Simulation summary

[Boltzmann equation in r2SCAN, with Ti's mass set to 178.5] HfTi2O6 (Pbcn), temperature: 300, mass of: Ti, mass: 178.5: Tr(κph)/3 at T = 300 K from the phonon Boltzmann equation at the r2SCAN level, with one atomic species assigned a different mass = 2.55 W/m-K, r2SCAN Boltzmann-transport lattice thermal conductivity κl along the best-conducting direction at 300 K after mass substitution on one element = 3.11 W/m-K, lattice thermal conductivity along the least conductive direction at 300 K (BTE, r2SCAN, one element's atomic mass modified) = 1.89 W/m-K, lattice thermal conductivity anisotropy κ_max/κ_min at 300 K with one element's mass changed (BTE, r2SCAN) = 1.65, isotopically pure average lattice thermal conductivity at 300 K (r2SCAN, BTE, one element's mass changed) = 2.58 W/m-K, mean relative phonon linewidth at 300 K (BTE, r2SCAN, one element's mass changed) = 3.00 %
[Boltzmann equation in r2SCAN, with Ti's mass set to 91.2] half-Heusler SnPtTi (F4̄3m), temperature: 300, mass of: Ti, mass: 91.2: Tr(κph)/3 at T = 300 K from the phonon Boltzmann equation at the r2SCAN level, with one atomic species assigned a different mass = 14.79 W/m-K, r2SCAN Boltzmann-transport lattice thermal conductivity κl along the best-conducting direction at 300 K after mass substitution on one element = 14.79 W/m-K, lattice thermal conductivity along the least conductive direction at 300 K (BTE, r2SCAN, one element's atomic mass modified) = 14.79 W/m-K, lattice thermal conductivity anisotropy κ_max/κ_min at 300 K with one element's mass changed (BTE, r2SCAN) = 1.00, isotopically pure average lattice thermal conductivity at 300 K (r2SCAN, BTE, one element's mass changed) = 15.26 W/m-K, mean relative phonon linewidth at 300 K (BTE, r2SCAN, one element's mass changed) = 0.45 %
[Boltzmann equation in r2SCAN, with Li's mass set to 63.5] lithium zinc indium phosphide (LiZnInP₂) (P4̄m2), temperature: 300, mass of: Li, mass: 63.5: Tr(κph)/3 at T = 300 K from the phonon Boltzmann equation at the r2SCAN level, with one atomic species assigned a different mass = 8.26 W/m-K, r2SCAN Boltzmann-transport lattice thermal conductivity κl along the best-conducting direction at 300 K after mass substitution on one element = 8.79 W/m-K, lattice thermal conductivity along the least conductive direction at 300 K (BTE, r2SCAN, one element's atomic mass modified) = 7.21 W/m-K, lattice thermal conductivity anisotropy κ_max/κ_min at 300 K with one element's mass changed (BTE, r2SCAN) = 1.22, isotopically pure average lattice thermal conductivity at 300 K (r2SCAN, BTE, one element's mass changed) = 8.73 W/m-K, mean relative phonon linewidth at 300 K (BTE, r2SCAN, one element's mass changed) = 1.18 %
[Boltzmann equation in r2SCAN, with Ta's mass set to 92.9] zircon-type TaBO₄, temperature: 300, mass of: Ta, mass: 92.9: Tr(κph)/3 at T = 300 K from the phonon Boltzmann equation at the r2SCAN level, with one atomic species assigned a different mass = 47.38 W/m-K, r2SCAN Boltzmann-transport lattice thermal conductivity κl along the best-conducting direction at 300 K after mass substitution on one element = 55.45 W/m-K, lattice thermal conductivity along the least conductive direction at 300 K (BTE, r2SCAN, one element's atomic mass modified) = 43.34 W/m-K, lattice thermal conductivity anisotropy κ_max/κ_min at 300 K with one element's mass changed (BTE, r2SCAN) = 1.28, isotopically pure average lattice thermal conductivity at 300 K (r2SCAN, BTE, one element's mass changed) = 47.59 W/m-K, mean relative phonon linewidth at 300 K (BTE, r2SCAN, one element's mass changed) = 0.60 %
[Boltzmann equation in r2SCAN, with Ga's mass set to 27] GaAl3N4 (P-43m), temperature: 300, mass of: Ga, mass: 27.0: Tr(κph)/3 at T = 300 K from the phonon Boltzmann equation at the r2SCAN level, with one atomic species assigned a different mass = 236.29 W/m-K, r2SCAN Boltzmann-transport lattice thermal conductivity κl along the best-conducting direction at 300 K after mass substitution on one element = 236.29 W/m-K, lattice thermal conductivity along the least conductive direction at 300 K (BTE, r2SCAN, one element's atomic mass modified) = 236.29 W/m-K, lattice thermal conductivity anisotropy κ_max/κ_min at 300 K with one element's mass changed (BTE, r2SCAN) = 1.00, isotopically pure average lattice thermal conductivity at 300 K (r2SCAN, BTE, one element's mass changed) = 241.39 W/m-K, mean relative phonon linewidth at 300 K (BTE, r2SCAN, one element's mass changed) = 0.20 %
[Boltzmann equation in r2SCAN, with Rb's mass set to 39.1] rubidium magnesium aluminum phosphide (RbMgAlP₂) (P2/m), temperature: 300, mass of: Rb, mass: 39.1: Tr(κph)/3 at T = 300 K from the phonon Boltzmann equation at the r2SCAN level, with one atomic species assigned a different mass = 5.66 W/m-K, r2SCAN Boltzmann-transport lattice thermal conductivity κl along the best-conducting direction at 300 K after mass substitution on one element = 8.04 W/m-K, lattice thermal conductivity along the least conductive direction at 300 K (BTE, r2SCAN, one element's atomic mass modified) = 2.73 W/m-K, lattice thermal conductivity anisotropy κ_max/κ_min at 300 K with one element's mass changed (BTE, r2SCAN) = 2.95, isotopically pure average lattice thermal conductivity at 300 K (r2SCAN, BTE, one element's mass changed) = 5.73 W/m-K, mean relative phonon linewidth at 300 K (BTE, r2SCAN, one element's mass changed) = 0.95 %
[Boltzmann equation in r2SCAN, with Si's mass set to 72.6] chalcopyrite BeSiAs₂, temperature: 300, mass of: Si, mass: 72.6: Tr(κph)/3 at T = 300 K from the phonon Boltzmann equation at the r2SCAN level, with one atomic species assigned a different mass = 58.57 W/m-K, r2SCAN Boltzmann-transport lattice thermal conductivity κl along the best-conducting direction at 300 K after mass substitution on one element = 59.10 W/m-K, lattice thermal conductivity along the least conductive direction at 300 K (BTE, r2SCAN, one element's atomic mass modified) = 57.51 W/m-K, lattice thermal conductivity anisotropy κ_max/κ_min at 300 K with one element's mass changed (BTE, r2SCAN) = 1.03, isotopically pure average lattice thermal conductivity at 300 K (r2SCAN, BTE, one element's mass changed) = 59.81 W/m-K, mean relative phonon linewidth at 300 K (BTE, r2SCAN, one element's mass changed) = 0.25 %
[Boltzmann equation in r2SCAN+rVV10, with Se's mass set to 32.1] HfSe₂S (P2₁/m), temperature: 300, mass of: Se, mass: 32.1: Tr(κph)/3 at T = 300 K from the phonon Boltzmann equation at the r2SCAN level, with one atomic species assigned a different mass = 2.83 W/m-K, r2SCAN Boltzmann-transport lattice thermal conductivity κl along the best-conducting direction at 300 K after mass substitution on one element = 4.94 W/m-K, lattice thermal conductivity along the least conductive direction at 300 K (BTE, r2SCAN, one element's atomic mass modified) = 0.33 W/m-K, lattice thermal conductivity anisotropy κ_max/κ_min at 300 K with one element's mass changed (BTE, r2SCAN) = 14.94, isotopically pure average lattice thermal conductivity at 300 K (r2SCAN, BTE, one element's mass changed) = 2.85 W/m-K, mean relative phonon linewidth at 300 K (BTE, r2SCAN, one element's mass changed) = 5.20 %
[Boltzmann equation in r2SCAN, with Zn's mass set to 112.4] ordered Cd₀.₇₅Zn₀.₂₅Se (P4̄3m), temperature: 300, mass of: Zn, mass: 112.4: Tr(κph)/3 at T = 300 K from the phonon Boltzmann equation at the r2SCAN level, with one atomic species assigned a different mass = 6.86 W/m-K, r2SCAN Boltzmann-transport lattice thermal conductivity κl along the best-conducting direction at 300 K after mass substitution on one element = 6.86 W/m-K, lattice thermal conductivity along the least conductive direction at 300 K (BTE, r2SCAN, one element's atomic mass modified) = 6.86 W/m-K, lattice thermal conductivity anisotropy κ_max/κ_min at 300 K with one element's mass changed (BTE, r2SCAN) = 1.00, isotopically pure average lattice thermal conductivity at 300 K (r2SCAN, BTE, one element's mass changed) = 6.98 W/m-K, mean relative phonon linewidth at 300 K (BTE, r2SCAN, one element's mass changed) = 2.65 %
[Boltzmann equation in r2SCAN+rVV10, with Al's mass set to 70.5] wurtzite AlSb, temperature: 300, mass of: Al, mass: 70.5: Tr(κph)/3 at T = 300 K from the phonon Boltzmann equation at the r2SCAN level, with one atomic species assigned a different mass = 35.89 W/m-K, r2SCAN Boltzmann-transport lattice thermal conductivity κl along the best-conducting direction at 300 K after mass substitution on one element = 36.14 W/m-K, lattice thermal conductivity along the least conductive direction at 300 K (BTE, r2SCAN, one element's atomic mass modified) = 35.40 W/m-K, lattice thermal conductivity anisotropy κ_max/κ_min at 300 K with one element's mass changed (BTE, r2SCAN) = 1.02, isotopically pure average lattice thermal conductivity at 300 K (r2SCAN, BTE, one element's mass changed) = 36.25 W/m-K, mean relative phonon linewidth at 300 K (BTE, r2SCAN, one element's mass changed) = 0.52 %
[Boltzmann equation in r2SCAN+rVV10, with Be's mass set to 5] ordered BeTe₀.₈Se₀.₂ (R3m), temperature: 300, mass of: Be, mass: 5.0: Tr(κph)/3 at T = 300 K from the phonon Boltzmann equation at the r2SCAN level, with one atomic species assigned a different mass = 47.46 W/m-K, r2SCAN Boltzmann-transport lattice thermal conductivity κl along the best-conducting direction at 300 K after mass substitution on one element = 52.69 W/m-K, lattice thermal conductivity along the least conductive direction at 300 K (BTE, r2SCAN, one element's atomic mass modified) = 36.99 W/m-K, lattice thermal conductivity anisotropy κ_max/κ_min at 300 K with one element's mass changed (BTE, r2SCAN) = 1.42, isotopically pure average lattice thermal conductivity at 300 K (r2SCAN, BTE, one element's mass changed) = 66.68 W/m-K, mean relative phonon linewidth at 300 K (BTE, r2SCAN, one element's mass changed) = 0.53 %
[Boltzmann equation in r2SCAN+rVV10, with Ca's mass set to 173] calcium aluminum antimonide (CaAl₂Sb₂) (R3̄m), temperature: 300, mass of: Ca, mass: 173.0: Tr(κph)/3 at T = 300 K from the phonon Boltzmann equation at the r2SCAN level, with one atomic species assigned a different mass = 4.89 W/m-K, r2SCAN Boltzmann-transport lattice thermal conductivity κl along the best-conducting direction at 300 K after mass substitution on one element = 5.05 W/m-K, lattice thermal conductivity along the least conductive direction at 300 K (BTE, r2SCAN, one element's atomic mass modified) = 4.56 W/m-K, lattice thermal conductivity anisotropy κ_max/κ_min at 300 K with one element's mass changed (BTE, r2SCAN) = 1.11, isotopically pure average lattice thermal conductivity at 300 K (r2SCAN, BTE, one element's mass changed) = 4.97 W/m-K, mean relative phonon linewidth at 300 K (BTE, r2SCAN, one element's mass changed) = 0.82 %
[Boltzmann equation in r2SCAN, with Y's mass set to 45] pyrochlore Y₂Ge₂O₇, temperature: 300, mass of: Y, mass: 45.0: Tr(κph)/3 at T = 300 K from the phonon Boltzmann equation at the r2SCAN level, with one atomic species assigned a different mass = 8.05 W/m-K, r2SCAN Boltzmann-transport lattice thermal conductivity κl along the best-conducting direction at 300 K after mass substitution on one element = 8.05 W/m-K, lattice thermal conductivity along the least conductive direction at 300 K (BTE, r2SCAN, one element's atomic mass modified) = 8.05 W/m-K, lattice thermal conductivity anisotropy κ_max/κ_min at 300 K with one element's mass changed (BTE, r2SCAN) = 1.00, isotopically pure average lattice thermal conductivity at 300 K (r2SCAN, BTE, one element's mass changed) = 8.10 W/m-K, mean relative phonon linewidth at 300 K (BTE, r2SCAN, one element's mass changed) = 2.17 %
[Boltzmann equation in r2SCAN, with Ge's mass set to 118.7] ZrGe2O6 (P-31m), temperature: 300, mass of: Ge, mass: 118.7: Tr(κph)/3 at T = 300 K from the phonon Boltzmann equation at the r2SCAN level, with one atomic species assigned a different mass = 16.37 W/m-K, r2SCAN Boltzmann-transport lattice thermal conductivity κl along the best-conducting direction at 300 K after mass substitution on one element = 17.04 W/m-K, lattice thermal conductivity along the least conductive direction at 300 K (BTE, r2SCAN, one element's atomic mass modified) = 15.01 W/m-K, lattice thermal conductivity anisotropy κ_max/κ_min at 300 K with one element's mass changed (BTE, r2SCAN) = 1.14, isotopically pure average lattice thermal conductivity at 300 K (r2SCAN, BTE, one element's mass changed) = 16.88 W/m-K, mean relative phonon linewidth at 300 K (BTE, r2SCAN, one element's mass changed) = 1.30 %
[Boltzmann equation in r2SCAN, with Ra's mass set to 87.6] radium lanthanum aluminum oxide (RaLa₂Al₂O₇) (I4/mmm), temperature: 300, mass of: Ra, mass: 87.6: Tr(κph)/3 at T = 300 K from the phonon Boltzmann equation at the r2SCAN level, with one atomic species assigned a different mass = 5.50 W/m-K, r2SCAN Boltzmann-transport lattice thermal conductivity κl along the best-conducting direction at 300 K after mass substitution on one element = 5.69 W/m-K, lattice thermal conductivity along the least conductive direction at 300 K (BTE, r2SCAN, one element's atomic mass modified) = 5.14 W/m-K, lattice thermal conductivity anisotropy κ_max/κ_min at 300 K with one element's mass changed (BTE, r2SCAN) = 1.11, isotopically pure average lattice thermal conductivity at 300 K (r2SCAN, BTE, one element's mass changed) = 5.51 W/m-K, mean relative phonon linewidth at 300 K (BTE, r2SCAN, one element's mass changed) = 3.46 %
[Boltzmann equation in r2SCAN+rVV10, with P's mass set to 75] ordered Mg₃As₁.₅P₀.₅ (P3̄m1), temperature: 300, mass of: P, mass: 75.0: Tr(κph)/3 at T = 300 K from the phonon Boltzmann equation at the r2SCAN level, with one atomic species assigned a different mass = 1.26 W/m-K, r2SCAN Boltzmann-transport lattice thermal conductivity κl along the best-conducting direction at 300 K after mass substitution on one element = 1.39 W/m-K, lattice thermal conductivity along the least conductive direction at 300 K (BTE, r2SCAN, one element's atomic mass modified) = 1.19 W/m-K, lattice thermal conductivity anisotropy κ_max/κ_min at 300 K with one element's mass changed (BTE, r2SCAN) = 1.17, isotopically pure average lattice thermal conductivity at 300 K (r2SCAN, BTE, one element's mass changed) = 1.27 W/m-K, mean relative phonon linewidth at 300 K (BTE, r2SCAN, one element's mass changed) = 6.26 %
[Boltzmann equation in r2SCAN, with Li's mass set to 108] lithium aluminum sulfide (LiAlS₂) (I4̄2d), temperature: 300, mass of: Li, mass: 108.0: Tr(κph)/3 at T = 300 K from the phonon Boltzmann equation at the r2SCAN level, with one atomic species assigned a different mass = 6.45 W/m-K, r2SCAN Boltzmann-transport lattice thermal conductivity κl along the best-conducting direction at 300 K after mass substitution on one element = 6.48 W/m-K, lattice thermal conductivity along the least conductive direction at 300 K (BTE, r2SCAN, one element's atomic mass modified) = 6.43 W/m-K, lattice thermal conductivity anisotropy κ_max/κ_min at 300 K with one element's mass changed (BTE, r2SCAN) = 1.01, isotopically pure average lattice thermal conductivity at 300 K (r2SCAN, BTE, one element's mass changed) = 6.71 W/m-K, mean relative phonon linewidth at 300 K (BTE, r2SCAN, one element's mass changed) = 1.79 %
[Boltzmann equation in r2SCAN, with Mg's mass set to 58.7] spinel Mg₂GeO₄, temperature: 300, mass of: Mg, mass: 58.7: Tr(κph)/3 at T = 300 K from the phonon Boltzmann equation at the r2SCAN level, with one atomic species assigned a different mass = 29.61 W/m-K, r2SCAN Boltzmann-transport lattice thermal conductivity κl along the best-conducting direction at 300 K after mass substitution on one element = 29.61 W/m-K, lattice thermal conductivity along the least conductive direction at 300 K (BTE, r2SCAN, one element's atomic mass modified) = 29.61 W/m-K, lattice thermal conductivity anisotropy κ_max/κ_min at 300 K with one element's mass changed (BTE, r2SCAN) = 1.00, isotopically pure average lattice thermal conductivity at 300 K (r2SCAN, BTE, one element's mass changed) = 30.75 W/m-K, mean relative phonon linewidth at 300 K (BTE, r2SCAN, one element's mass changed) = 1.13 %
[Boltzmann equation in r2SCAN, with Sb's mass set to 45] ScSbO4 (Pnc2), temperature: 300, mass of: Sb, mass: 45.0: Tr(κph)/3 at T = 300 K from the phonon Boltzmann equation at the r2SCAN level, with one atomic species assigned a different mass = 19.18 W/m-K, r2SCAN Boltzmann-transport lattice thermal conductivity κl along the best-conducting direction at 300 K after mass substitution on one element = 19.50 W/m-K, lattice thermal conductivity along the least conductive direction at 300 K (BTE, r2SCAN, one element's atomic mass modified) = 18.70 W/m-K, lattice thermal conductivity anisotropy κ_max/κ_min at 300 K with one element's mass changed (BTE, r2SCAN) = 1.04, isotopically pure average lattice thermal conductivity at 300 K (r2SCAN, BTE, one element's mass changed) = 19.25 W/m-K, mean relative phonon linewidth at 300 K (BTE, r2SCAN, one element's mass changed) = 0.83 %
[Boltzmann equation in r2SCAN, with Se's mass set to 48] Mg2SeS (R-3m), temperature: 300, mass of: Se, mass: 48.0: Tr(κph)/3 at T = 300 K from the phonon Boltzmann equation at the r2SCAN level, with one atomic species assigned a different mass = 7.18 W/m-K, r2SCAN Boltzmann-transport lattice thermal conductivity κl along the best-conducting direction at 300 K after mass substitution on one element = 7.76 W/m-K, lattice thermal conductivity along the least conductive direction at 300 K (BTE, r2SCAN, one element's atomic mass modified) = 6.89 W/m-K, lattice thermal conductivity anisotropy κ_max/κ_min at 300 K with one element's mass changed (BTE, r2SCAN) = 1.13, isotopically pure average lattice thermal conductivity at 300 K (r2SCAN, BTE, one element's mass changed) = 7.42 W/m-K, mean relative phonon linewidth at 300 K (BTE, r2SCAN, one element's mass changed) = 1.95 %
[Boltzmann equation in r2SCAN, with Ir's mass set to 114.8] GaIrTeO6 (P42nm), temperature: 300, mass of: Ir, mass: 114.8 (remark: without scattering by electrons): Tr(κph)/3 at T = 300 K from the phonon Boltzmann equation at the r2SCAN level, with one atomic species assigned a different mass = 23.17 W/m-K, r2SCAN Boltzmann-transport lattice thermal conductivity κl along the best-conducting direction at 300 K after mass substitution on one element = 27.46 W/m-K, lattice thermal conductivity along the least conductive direction at 300 K (BTE, r2SCAN, one element's atomic mass modified) = 21.03 W/m-K, lattice thermal conductivity anisotropy κ_max/κ_min at 300 K with one element's mass changed (BTE, r2SCAN) = 1.31, isotopically pure average lattice thermal conductivity at 300 K (r2SCAN, BTE, one element's mass changed) = 23.57 W/m-K, κph,a (300 K, r2SCAN BTE, modified mass for one atomic species) = 21.03 W/m-K
[Boltzmann equation in r2SCAN, with Yb's mass set to 87.6] ytterbium tantalum oxide (YbTa₂O₆) (Pnma), temperature: 300, mass of: Yb, mass: 87.6: Tr(κph)/3 at T = 300 K from the phonon Boltzmann equation at the r2SCAN level, with one atomic species assigned a different mass = 6.40 W/m-K, r2SCAN Boltzmann-transport lattice thermal conductivity κl along the best-conducting direction at 300 K after mass substitution on one element = 9.41 W/m-K, lattice thermal conductivity along the least conductive direction at 300 K (BTE, r2SCAN, one element's atomic mass modified) = 4.87 W/m-K, lattice thermal conductivity anisotropy κ_max/κ_min at 300 K with one element's mass changed (BTE, r2SCAN) = 1.93, isotopically pure average lattice thermal conductivity at 300 K (r2SCAN, BTE, one element's mass changed) = 6.41 W/m-K, mean relative phonon linewidth at 300 K (BTE, r2SCAN, one element's mass changed) = 1.73 %
[Boltzmann equation in r2SCAN+rVV10, with S's mass set to 96] indium iridium sulfide (InIr₃S₆) (I4₁/amd), temperature: 300, mass of: S, mass: 96.0: Tr(κph)/3 at T = 300 K from the phonon Boltzmann equation at the r2SCAN level, with one atomic species assigned a different mass = 11.12 W/m-K, r2SCAN Boltzmann-transport lattice thermal conductivity κl along the best-conducting direction at 300 K after mass substitution on one element = 12.10 W/m-K, lattice thermal conductivity along the least conductive direction at 300 K (BTE, r2SCAN, one element's atomic mass modified) = 9.15 W/m-K, lattice thermal conductivity anisotropy κ_max/κ_min at 300 K with one element's mass changed (BTE, r2SCAN) = 1.32, isotopically pure average lattice thermal conductivity at 300 K (r2SCAN, BTE, one element's mass changed) = 11.20 W/m-K, mean relative phonon linewidth at 300 K (BTE, r2SCAN, one element's mass changed) = 0.40 %
[Boltzmann equation in r2SCAN+rVV10, with Ga's mass set to 114.8] InGaSe2 (P-6m2), temperature: 300, mass of: Ga, mass: 114.8: Tr(κph)/3 at T = 300 K from the phonon Boltzmann equation at the r2SCAN level, with one atomic species assigned a different mass = 8.97 W/m-K, r2SCAN Boltzmann-transport lattice thermal conductivity κl along the best-conducting direction at 300 K after mass substitution on one element = 12.99 W/m-K, lattice thermal conductivity along the least conductive direction at 300 K (BTE, r2SCAN, one element's atomic mass modified) = 0.94 W/m-K, lattice thermal conductivity anisotropy κ_max/κ_min at 300 K with one element's mass changed (BTE, r2SCAN) = 13.81, isotopically pure average lattice thermal conductivity at 300 K (r2SCAN, BTE, one element's mass changed) = 9.27 W/m-K, mean relative phonon linewidth at 300 K (BTE, r2SCAN, one element's mass changed) = 0.79 %
[Boltzmann equation in r2SCAN, with Ba's mass set to 226] barium strontium germanide (BaSrGe) (Pnma), temperature: 300, mass of: Ba, mass: 226.0: Tr(κph)/3 at T = 300 K from the phonon Boltzmann equation at the r2SCAN level, with one atomic species assigned a different mass = 0.87 W/m-K, r2SCAN Boltzmann-transport lattice thermal conductivity κl along the best-conducting direction at 300 K after mass substitution on one element = 0.96 W/m-K, lattice thermal conductivity along the least conductive direction at 300 K (BTE, r2SCAN, one element's atomic mass modified) = 0.75 W/m-K, lattice thermal conductivity anisotropy κ_max/κ_min at 300 K with one element's mass changed (BTE, r2SCAN) = 1.29, isotopically pure average lattice thermal conductivity at 300 K (r2SCAN, BTE, one element's mass changed) = 0.88 W/m-K, mean relative phonon linewidth at 300 K (BTE, r2SCAN, one element's mass changed) = 2.49 %
[Boltzmann equation in r2SCAN, with Au's mass set to 107.9] zinc gold gallium telluride (Zn₂AuGaTe₄) (I4̄2m), temperature: 300, mass of: Au, mass: 107.9: Tr(κph)/3 at T = 300 K from the phonon Boltzmann equation at the r2SCAN level, with one atomic species assigned a different mass = 1.97 W/m-K, r2SCAN Boltzmann-transport lattice thermal conductivity κl along the best-conducting direction at 300 K after mass substitution on one element = 2.07 W/m-K, lattice thermal conductivity along the least conductive direction at 300 K (BTE, r2SCAN, one element's atomic mass modified) = 1.76 W/m-K, lattice thermal conductivity anisotropy κ_max/κ_min at 300 K with one element's mass changed (BTE, r2SCAN) = 1.18, isotopically pure average lattice thermal conductivity at 300 K (r2SCAN, BTE, one element's mass changed) = 1.99 W/m-K, mean relative phonon linewidth at 300 K (BTE, r2SCAN, one element's mass changed) = 2.83 %
[Boltzmann equation in r2SCAN, with Zn's mass set to 24.3] ZnBe3Se4 (P-43m), temperature: 300, mass of: Zn, mass: 24.3: Tr(κph)/3 at T = 300 K from the phonon Boltzmann equation at the r2SCAN level, with one atomic species assigned a different mass = 46.23 W/m-K, r2SCAN Boltzmann-transport lattice thermal conductivity κl along the best-conducting direction at 300 K after mass substitution on one element = 46.23 W/m-K, lattice thermal conductivity along the least conductive direction at 300 K (BTE, r2SCAN, one element's atomic mass modified) = 46.23 W/m-K, lattice thermal conductivity anisotropy κ_max/κ_min at 300 K with one element's mass changed (BTE, r2SCAN) = 1.00, isotopically pure average lattice thermal conductivity at 300 K (r2SCAN, BTE, one element's mass changed) = 57.75 W/m-K, mean relative phonon linewidth at 300 K (BTE, r2SCAN, one element's mass changed) = 0.46 %
[Boltzmann equation in r2SCAN, with Ga's mass set to 114.8] delafossite CuGaO2 (R-3m), temperature: 300, mass of: Ga, mass: 114.8: Tr(κph)/3 at T = 300 K from the phonon Boltzmann equation at the r2SCAN level, with one atomic species assigned a different mass = 27.31 W/m-K, r2SCAN Boltzmann-transport lattice thermal conductivity κl along the best-conducting direction at 300 K after mass substitution on one element = 38.72 W/m-K, lattice thermal conductivity along the least conductive direction at 300 K (BTE, r2SCAN, one element's atomic mass modified) = 21.61 W/m-K, lattice thermal conductivity anisotropy κ_max/κ_min at 300 K with one element's mass changed (BTE, r2SCAN) = 1.79, isotopically pure average lattice thermal conductivity at 300 K (r2SCAN, BTE, one element's mass changed) = 27.89 W/m-K, mean relative phonon linewidth at 300 K (BTE, r2SCAN, one element's mass changed) = 1.56 %
[Boltzmann equation in r2SCAN, with S's mass set to 79] ZnCu₂SiSe₂S₂ (C2), temperature: 300, mass of: S, mass: 79.0: Tr(κph)/3 at T = 300 K from the phonon Boltzmann equation at the r2SCAN level, with one atomic species assigned a different mass = 5.47 W/m-K, r2SCAN Boltzmann-transport lattice thermal conductivity κl along the best-conducting direction at 300 K after mass substitution on one element = 5.62 W/m-K, lattice thermal conductivity along the least conductive direction at 300 K (BTE, r2SCAN, one element's atomic mass modified) = 5.29 W/m-K, lattice thermal conductivity anisotropy κ_max/κ_min at 300 K with one element's mass changed (BTE, r2SCAN) = 1.06, isotopically pure average lattice thermal conductivity at 300 K (r2SCAN, BTE, one element's mass changed) = 5.52 W/m-K, mean relative phonon linewidth at 300 K (BTE, r2SCAN, one element's mass changed) = 2.15 %
[Boltzmann equation in r2SCAN+rVV10, with Hf's mass set to 91.2] Sn₂CuRh₂ZrHfLi (R3m), temperature: 300, mass of: Hf, mass: 91.2: Tr(κph)/3 at T = 300 K from the phonon Boltzmann equation at the r2SCAN level, with one atomic species assigned a different mass = 2.22 W/m-K, r2SCAN Boltzmann-transport lattice thermal conductivity κl along the best-conducting direction at 300 K after mass substitution on one element = 2.35 W/m-K, lattice thermal conductivity along the least conductive direction at 300 K (BTE, r2SCAN, one element's atomic mass modified) = 2.15 W/m-K, lattice thermal conductivity anisotropy κ_max/κ_min at 300 K with one element's mass changed (BTE, r2SCAN) = 1.09, isotopically pure average lattice thermal conductivity at 300 K (r2SCAN, BTE, one element's mass changed) = 2.23 W/m-K, mean relative phonon linewidth at 300 K (BTE, r2SCAN, one element's mass changed) = 2.88 %
[Boltzmann equation in r2SCAN, with K's mass set to 138.9] Sn₂LaKTe₂O₁₂ (P312), temperature: 300, mass of: K, mass: 138.9: Tr(κph)/3 at T = 300 K from the phonon Boltzmann equation at the r2SCAN level, with one atomic species assigned a different mass = 3.74 W/m-K, r2SCAN Boltzmann-transport lattice thermal conductivity κl along the best-conducting direction at 300 K after mass substitution on one element = 5.14 W/m-K, lattice thermal conductivity along the least conductive direction at 300 K (BTE, r2SCAN, one element's atomic mass modified) = 0.95 W/m-K, lattice thermal conductivity anisotropy κ_max/κ_min at 300 K with one element's mass changed (BTE, r2SCAN) = 5.43, isotopically pure average lattice thermal conductivity at 300 K (r2SCAN, BTE, one element's mass changed) = 3.79 W/m-K, mean relative phonon linewidth at 300 K (BTE, r2SCAN, one element's mass changed) = 1.24 %
[Boltzmann equation in r2SCAN, with Rh's mass set to 27] RhBO₃ (R3̄c), temperature: 300, mass of: Rh, mass: 27.0: Tr(κph)/3 at T = 300 K from the phonon Boltzmann equation at the r2SCAN level, with one atomic species assigned a different mass = 72.24 W/m-K, r2SCAN Boltzmann-transport lattice thermal conductivity κl along the best-conducting direction at 300 K after mass substitution on one element = 75.73 W/m-K, lattice thermal conductivity along the least conductive direction at 300 K (BTE, r2SCAN, one element's atomic mass modified) = 70.49 W/m-K, lattice thermal conductivity anisotropy κ_max/κ_min at 300 K with one element's mass changed (BTE, r2SCAN) = 1.07, isotopically pure average lattice thermal conductivity at 300 K (r2SCAN, BTE, one element's mass changed) = 73.56 W/m-K, mean relative phonon linewidth at 300 K (BTE, r2SCAN, one element's mass changed) = 0.30 %